Computed values

Task: estimate the r2SCAN+rVV10 result for a free-standing (110)-cut membrane of rutile-structured SnO<sub>2</sub> (P42/mnm) comprising 4 cationic layers ((2×1) surface cell of 43 Å², 2 NH<sub>3</sub> adsorbed per side) (remark: not checked against measurements).
Answer: surface stress σ<sub>s</sub> parallel to the 6.40 Å side of the cell (+ tensile, − compressive) 0.30 N/m, in-plane surface stress normal to the 6.40 Å lattice vector (positive = tensile) -0.46 N/m and unsigned shear surface stress along the cell's 6.40 Å side 0.11 N/m